DFT-r2SCAN predicts that wz-Al0.75Sc0.25N with a cation-site In concentration of 2.08% (cell and ions relaxed to zero stress, single Al35Sc12InN48 SQS cell) (remark: the same calculation in r2SCAN+rVV10 missed its lab check) has a square of the thickness-mode electromechanical coupling factor k_t of 13.9 %.
CCSD(T)//ωB97X-D3(BJ) gives the reaction Rh(NH3)(g) → Rh(g) + NH3(g) (remark: not checked against measurements; spin-contaminated; a ground state's spin is unsure; an atom's spin-orbit lowering may be too small) an energy required to break the bond at T = 0 K of 0.83 eV.
RPBE//r2SCAN+rVV10 predicts that the ligand transfer O* + Hacac → O-H* + acac*, which hands acac to a top Ga atom (originally bonded to 3 O) on bare β-Ga2O3(010) (1.37 nm² cell) (remark: not checked against measurements; the surface is metastable, as it has a lower form) has an adsorption energy before reaction (negative if bound) of -0.31 eV and a ΔE_rxn (separated reactants → product) of -1.70 eV.
DFT-HSE06 predicts that Cl_Se adjacent to V_Se in the same Se plane, free-standing 2H-WSe2 single layer (remark: a lower bound, as the guest's own compounds aren't counted; not checked against measurements) has an E_form of the neutral defect, W-rich, Cl reference: Cl2 gas of 1.90 eV and an E_form of the neutral defect, Se-rich, Cl reference: Cl2 gas of 3.84 eV.